DFT results

interstitial H near the interface of HfO2/SiO2 on Si(001), 0.2 Å into the Si from interface 1, the upper (001) face of Si against SiO2, bonded to 2 Si at charge +1, bonded to 1 Si at charge -1
functional: DFT-HSE06
remark: one site in one model
M_tot (spin) for charge state +1: 0.00 μB
shortest bond length of the H atom, to Si, charge state +1: 1.653 Å
net atomic charge on the H atom from IAO population analysis, charge state +1: -0.16 e

O vacancy near the amorphous SiO2/amorphous InGaZnO4 interface (model 2), at a depth of 2.1 Å in amorphous InGaZnO4 from interface 2, with 1 Ga, 2 In and 1 Zn nearest neighbors
functional: DFT-HSE06
remark: one site in one model
M_tot (spin) for charge state +2: 0.00 μB
shortest Ga–Zn separation across the vacancy, charge state +2: 3.09 Å

interstitial H near the interface of pseudomorphic Si0.75Ge0.25 on Si(001), 1.3 Å into the Si0.75Ge0.25 from interface 1, bonded to 2 Si at charge +1, bonded to 1 Si at charge -1
functional: DFT-HSE06
remark: one site in one model
M_tot (spin) for charge state -1: 0.00 μB
shortest bond length of the H atom, to Si, charge state -1: 1.689 Å
net atomic charge on the H atom from IAO population analysis, charge state -1: -0.24 e

substitutional Ga on the Mo site in freestanding 2H-MoS2 monolayer
functional: DFT-HSE06
remark: the spin is unsure; such sites, shapes and spins missed their lab check
net spin magnetic moment (q = +1): 2 μB
net spin magnetic moment (q = 0): 3 μB
net spin magnetic moment (q = -1): 2 μB

Nb on Mo's site beside a vacancy of Se in free-standing monolayer 2H-MoSe2
functional: DFT-HSE06
remark: such sites, shapes and spins missed their lab check
net spin magnetic moment (q = 0): 1 μB
shortest Nb–Se interatomic distance at charge 0: 2.53 Å
Bader (QTAIM) charge of the Nb atom, q = 0: 1.42 e
net spin magnetic moment (q = -1): 0.0 μB
shortest Nb–Se interatomic distance at charge -1: 2.54 Å
Bader (QTAIM) charge of the Nb atom, q = -1: 1.40 e

a Ge dangling bond (backed by three Ge) with added H near the interface of Al2O3 on Ge(001), 0.5 Å into the Ge from interface 2, the lower (001) face of Ge against Al2O3
functional: DFT-HSE06
remark: one site in one model
M_tot (spin) for charge state 0: 0.00 μB

O vacancy with 2 added H atoms near the amorphous Al2O3/amorphous In3GaZn2O8 interface, depth in a-In3GaZn2O8 = 2.6 Å, relative to interface 1
functional: DFT-HSE06
remark: one site in one model; the passivant doesn't stay bonded at the defect
M_tot (spin) for charge state +2: 0.00 μB

Cl on S's site in free-standing monolayer 2H-WS2
functional: DFT-HSE06
remark: such sites, shapes and spins missed their lab check
net spin magnetic moment (q = -1): 0.0 μB
shortest Cl–W interatomic distance at charge -1: 2.55 Å
Bader (QTAIM) charge of the Cl atom, q = -1: -0.57 e

Cr on Mo's site in free-standing monolayer MoSi2N4
functional: DFT-HSE06
remark: such sites, shapes and spins missed their lab check
net spin magnetic moment (q = -1): 1 μB
shortest Cr–N interatomic distance at charge -1: 2.00 Å
Bader (QTAIM) charge of the Cr atom, q = -1: 1.58 e

monolayer 1T-ZrS2 (free-standing) containing OH_S
functional: DFT-HSE06
remark: such sites, shapes and spins missed their lab check
net spin magnetic moment (q = +1): 0.0 μB
net spin magnetic moment (q = -1): 0.0 μB

interstitial Ga in 42% H a-SiC:H, net charge +1, mean of per-cell minimum-energy sites
functional: DFT-r2SCAN
remark: the glass is a bond-switching model
M_tot: 0 μB

O_i near the a-HfO2/a-In3GaZn2O8 interface, 1.8 Å into the amorphous In3GaZn2O8 from interface 1, bonded to 1 Hf + 1 In + 1 O at charge +2, bonded to 2 Hf + 1 Zn at charge -2
functional: DFT-HSE06
remark: one site in one model; its depth differs with its charge
M_tot (spin) for charge state -1: 1 μB
shortest bond length of the O atom, to Zn, charge state -1: 2.086 Å
net atomic charge on the O atom from IAO population analysis, charge state -1: -0.65 e
maximum on-site spin moment from Hirshfeld partitioning, on O, charge state -1: 0.79 μB